Simulation summary

YbGa2Al2 (I4/mmm), (100) surface, 6.2 Å film
functional: HSE
E_vac − E_F: 4.30 eV

RhSr2 (Fm-3m, no. 225)
functional: r²SCAN
calculated bandgap: 0.00 eV

MnC2O6 (R-3)
functional: rVV10
net spin moment: 0.33 μB/atom

Ag2Ca (Imma, no. 74), neutral Ag-on-Ca antisite defect (AgCa), supercell of 24 atoms
functional: r²SCAN
mean outward NN displacement Δr around the defect: -0.046 Å
greatest distance moved by any host atom: 0.124 Å

Mg3ZrIr4 (P4/mmm), Pt substituting for Ir, 1 in 16
functional: r²SCAN+SOC
DOS within ~0.4 eV of E_F: 0.353 states/eV per atom

Ge2Si8TaW4 (I4/mmm, no. 139), Al-on-Si substitution (AlSi) (site 2 of 4), with 6.25% aluminum
functional: r²SCAN+SOC
DOS within ~0.4 eV of E_F: 0.195 states/eV per atom

InSiTe3 (P-31m), Pt substituting for In, 1 in 6
functional: r²SCAN+D3(BJ)
a-axis length: 7.024 Å
length of lattice vector c: 7.104 Å
avg. dopant–NN distance (6 neighbors): 2.767 Å
volumetric strain based on volume per atom: -2.785 %

Al3As2B3P4 (Cm, no. 8), In-on-B substitution (InB) (next to 1 As and 3 P), 1 of 6 replaced
functional: r²SCAN
calculated width of the largest electronic gap close to E_F: 0.583 eV
calculated occupied-unoccupied gap: 0.583 eV

NbC (Amm2)
functional: r²SCAN
elastic Debye temperature θ_D: 524.8 K
experiment: NbC (NaCl type, Fm-3m): Debye temperature 637 K (298 K, diffraction, X-ray Debye-Waller factors)

CaSnO3 (Pnma), (100) surface, 8.5 Å film
functional: r²SCAN
CBM depth below vacuum: 4.37 eV

BaIr8P4 (P-1, no. 2), As-on-P substitution (AsP), 1 of 8 replaced
functional: r²SCAN
substitution energy E_sub: 1.02 eV

Al6As5Ga4P2Sb3 (C2, no. 5)
functional: HSE
formation energy from the elements: -0.46 eV/atom

GeHgSb2(1 1 0) surface (I-42d, no. 122), 4.5-Å-thick slab
functional: DFT-LDA
remark: doubtful: it includes the strain energy of another functional's geometry
surface energy per unit area: 0.51 J/m2

Gd2ZrO5 (Cmcm)
functional: GGA-PBEsol
lowest Γ-point phonon frequency excluding acoustic modes (imaginary reported as negative): 81.32 cm^-1

CuSbTi(1 0 0) surface (I4/mmm, no. 139), 11.6-Å-thick slab
functional: GGA-PBEsol
calculated bandgap: 0.00 eV

Ga2IrRuSr(1 0 0) surface (I-4m2, no. 119), 12.7-Å-thick slab
functional: r²SCAN
E_vac − E_F: 3.97 eV